Computed values

Calculations on Tc on Ge's site in rutile GeO2 [P42/mnm] (charge -1, spin 1, about D2h symmetry, nucleus: Ge with 6 O at 1.83 to 1.93 Å, 2.9 Å from the atom with the most spin, mean of 2 alike) with PBEsol on HSE06 geometries yield an e²qQ/h of ⁷³Ge of -25.2 MHz and a net spin within the atom's Voronoi cell of 0.003 electrons.